Co2Si in Pnma, randomly placed Si vacancies, 6.2 per 100 lattice sites, or 19% of the Si sites, begun with parallel moments, atoms at rest, averaged over directions by LDA + Kubo-Greenwood on PBEsol geometries (remark: may be somewhat high, as the method gives the perfect crystal a resistivity too; unreliable and perhaps mostly an artifact, as the method gives even the perfect crystal a sizable resistivity; the host has few or slow carriers, so it may be off severalfold; any ferromagnetism of this host is weak, and may not be real; not fully relaxed) -> residual resistivity of one spin channel alone (spin parallel to the starting moments) 210 μΩ cm, residual resistivity of one spin channel alone (spin antiparallel to the starting moments) 280 μΩ cm
cobalt in P6_3/mmc, randomly distributed B interstitials, 3.1 per 100 lattice sites, begun with parallel moments, atoms at rest, averaged over directions by PBEsol + Kubo-Greenwood (remark: not checked against measurements; the extrapolation to zero broadening is over 20% unsure; functionals differ widely on it) -> residual resistivity of one spin channel alone (spin parallel to the starting moments) 13 μΩ cm, residual resistivity of one spin channel alone (spin antiparallel to the starting moments) 42 μΩ cm
FeSi2 in P4/mmm, randomly placed Si vacancies, 6.2 per 100 lattice sites, or 9% of the Si sites, begun with parallel moments, atoms at rest, averaged over directions by PBEsol + Kubo-Greenwood (remark: may be somewhat high, as the method gives the perfect crystal a resistivity too; the host has few or slow carriers, so it may be off severalfold; not fully relaxed) -> residual resistivity of one spin channel alone (spin parallel to the starting moments) 280 μΩ cm, residual resistivity of one spin channel alone (spin antiparallel to the starting moments) 310 μΩ cm
trinickel aluminide in Pm-3m, site-exchange disorder, long-range order parameter 0.90, where 1 is ordered and 0 random, begun with parallel moments, atoms at rest, averaged over directions by LDA + Kubo-Greenwood on PBEsol geometries (remark: not checked against measurements; spin-orbit coupling, which is left out, would probably raise it; functionals differ widely on it; any ferromagnetism of this host is weak, and may not be real) -> residual resistivity of one spin channel alone (spin parallel to the starting moments) 95 μΩ cm, residual resistivity of one spin channel alone (spin antiparallel to the starting moments) 130 μΩ cm
amorphous solid Al3V, melt-quenched, begun with parallel moments, atoms at rest by r2SCAN + Kubo-Greenwood on PBEsol geometries (remark: the same calculation in PBEsol missed its lab check on glasses; some moments ended antiparallel, which may not be the lowest order; this functional tends to overestimate metals' moments; a learned potential made the glass) -> residual resistivity of one spin channel alone (spin parallel to the starting moments) 390 μΩ cm, residual resistivity of one spin channel alone (spin antiparallel to the starting moments) 340 μΩ cm